First-principles data

Compound	Symmetry	System	Method	Remark	Surface energy [J m⁻²]
HfTiO$_{4}$(102) slab	P2$_{1}$2$_{1}$2, no. 18	-	r²SCAN	-	1.21
Ag$_{7}$CuMg$_{16}$Ga$_{8}$Te$_{32}$(103) slab	I$\bar{4}$2m, no. 121	-	r²SCAN	-	0.47
Sr$_{3}$Nb$_{2}$O$_{7}$(100) slab	I4/mmm, no. 139	-	r²SCAN	-	1.17
Sn$_{15}$SiO$_{32}$(211) slab	Fmmm, no. 69	-	r²SCAN	-	1.67
LuNiRu	Imma	(013) surface, no spin	r²SCAN	-	2.07
Pt2SeS	P-4m2	(102) surface	r²SCAN	may be polar	0.95
Y$_{3}$In(10$\bar{1}$3) slab	P6$_{3}$/mmc, no. 194	-	r²SCAN	-	1.10
Ag8Hg3Sn4WSe16	P1	(001) surface	r2SCAN+rVV10	-	0.31
NaCl-type NdTe(100) slab	-	-	r²SCAN	-	0.36
Sr$_{2}$GaSnN(10$\bar{1}$) slab	P2$_{1}$/m, no. 11	-	r²SCAN	-	0.73
Cd$_{2}$InBi$_{5}$(22$\bar{1}$) slab	Cm, no. 8	-	RPBE	-	0.17
(110)-oriented intermetallic PrAg8Al4 surface	I4/mmm, #139	-	r²SCAN	-	1.19
Ba$_{2}$CuS$_{3}$(011) slab	Pnma, no. 62	-	r²SCAN	-	0.51
InSbTe$_{3}$(01$\bar{1}$8) slab	R3m, no. 160	-	r²SCAN	-	0.20
Mg$_{2}$HgZnS$_{4}$(110) slab	I$\bar{4}$2m, no. 121	-	r2SCAN+rVV10	-	0.64
PdSnSe$_{2}$(101) slab	Pmn2$_{1}$, no. 31	-	RPBE	-	0.11
PrAsO(031) slab	Imm2, no. 44	-	r²SCAN	-	0.76
Cu$_{8}$Mg$_{4}$Ge$_{4}$NTe$_{15}$(51$\bar{1}$) slab	Cm, no. 8	-	r²SCAN	-	0.37
HfTiRu$_{2}$(102) slab	P4/mmm, no. 123	-	r²SCAN	-	2.63
Mg3Au6Cd	P21/m	(113) surface	r²SCAN	-	0.90
Hf$_{7}$ZrO$_{16}$(01$\bar{1}$) slab	P1, no. 1	-	r²SCAN	-	1.44
Y$_{16}$AgZn$_{7}$S$_{32}$(111) slab	P$\bar{4}$3m, no. 215	-	r²SCAN	-	0.72
LiPdIn$_{4}$(110) slab	I4/mcm, no. 140	-	r2SCAN+rVV10	-	0.77
Hf$_{4}$CN(110) slab	I4$_{1}$md, no. 109	-	r²SCAN	-	2.56